First-principles data

| Crystal | Space group | Case | Method | Remark | Result |
|---|---|---|---|---|---|
| trigonal CoNi2(0001) surface | P-3m1 | film 18.0 angstroms in thickness | PBEsol+SOC | - | electronic DOS in a window of about ±0.2 eV centered on the Fermi energy 1.264 states/eV per atom; maximum local spin moment 1.720 Bohr magnetons; max. abs. orbital moment on a single atom 0.074 Bohr magnetons |
| B2Al8P2Sb7As | Pm | - | HSE12s | - | theoretical band gap Eg 0.38 eV |
| chalcopyrite In0.5Ga0.5Sb(110) surface | - | film 6.7 angstroms in thickness | DFT (PBEsol) | - | E_vac − E_CBM 4.53 eV |
| tetragonal W2Ru6SiGe3 | I4mm | - | PET-OMat-S (machine-learned potential) | - | formation enthalpy -0.19 eV per atom |
| orthorhombic Hf2ZrN | Pnna | neutral vacancy on the nitrogen sublattice, 32-atom supercell, referenced to the pure elements | r2SCAN+SOC | doubtful: it includes the strain energy of another functional's geometry | formation enthalpy 4.20 eV |
| tetragonal RuPt5Pd4(110) surface | P4/mmm | film 5.8 angstroms in thickness | HSE12s | - | electronic DOS in a window of about ±0.2 eV centered on the Fermi energy 0.785 states/eV per atom |
| tetragonal KInTe2(100) surface | I4/mcm | film 12.8 angstroms in thickness | HSE06 hybrid DFT | - | E_vac − E_CBM 3.74 eV |
| orthorhombic EuMgAl3 | F222 | - | DFT (PBEsol) | - | theoretical band gap Eg 0.00 eV |
| monoclinic ordered Al0.125In0.875Se | Cm | - | r2SCAN+D3(BJ) | - | effective mass of electrons 0.14 m0 |
| monoclinic Ba5LaO6 | C2/m | neutral vacancy on the barium sublattice (site 2 of 3), 36-atom supercell | HSE06 hybrid DFT | - | electronic DOS in a window of about ±0.4 eV centered on the Fermi energy 0.114 states/eV per atom |
| tetragonal Zr3TiCu2Au6 | I4mm | - | PBEsol+DMFT | - | largest local d moment surviving at long times in the paramagnet 0.744 Bohr magnetons; largest instantaneous d-shell magnetic moment 1.750 Bohr magnetons; quasiparticle mass enhancement 1/Z 1.449 |
| hexagonal YGaO3 | P63cm | phosphorus incorporated on the oxygen sublattice (site 3 of 4), site fraction 1/18 | evGW0@r2SCAN | - | theoretical largest eigenvalue gap in the neighborhood of the Fermi level 2.190 eV; theoretical highest occupied to lowest unoccupied eigenvalue gap 2.190 eV |